Simulation summary

Bi4SOSe2Cl4 [Cm], +4.5% axial strain along [001] at fixed cross-section / r2SCAN+D3(BJ) / lowest zone-center optical phonon frequency (negative if imaginary) -36.74 cm^-1
GaN (gallium mononitride) / PBEsol / lowest zone-center optical phonon frequency (negative if imaginary) 136.4 cm^-1 / lattice thermal conductivity (κxx + κyy + κzz)/3 at 300 K 222.0 W/mK / κph(300 K) perpendicular to the c axis 222.8 W/mK / κL along the c axis at 300 K 220.5 W/mK / isotropic average of the lattice thermal conductivity tensor at 300 K in the absence of isotopic disorder 301.8 W/mK [observed: thermal conductivity 2.3 W/(cm K), or 230 W/(m K) (wurtzite, 298 K), thermal conductivity 2 W/(cm K) (single crystal, 1e+18 carriers per cm³, in the basal plane, 298 K, n-type, laser flash), thermal conductivity 200 W/(m K) (along c)]
SrPbHgO2ICl [Cm] / HSE06 (remark: without LO-TO splitting) / highest optical phonon frequency at Γ 575 cm^-1
NbV2Pd3 [P4/mmm] / RPA@r2SCAN / ΔEf -0.26 eV/atom
zinc-blende tin monocarbide / r2SCAN / unit cell dimension a 5.052 Å / density ρ 6.736 g/cm³ / mean nearest-neighbor separation 2.187 Å / average bond length from Sn to its 4 closest atoms 2.187 Å
SrN6 [Fddd] / r2SCAN / volume per atom 14.9 Å³ per atom
Hf2ZrPt3Ni3Zn3 [Imm2] / r2SCAN / ΔEf -0.67 eV/atom
HfTiZnGa [I-4m2] / PBEsol / DOS near EF (about ±0.2 eV) 0.784 states/eV per atom / average electron speed at the Fermi level 3.433 10⁵ m/s / G_Hill 55.20 GPa / isotropic Young's modulus in the Voigt–Reuss–Hill (VRH) scheme 144.3 GPa / elastic tensor component C11 185.9 GPa / elastic tensor component C12 80.81 GPa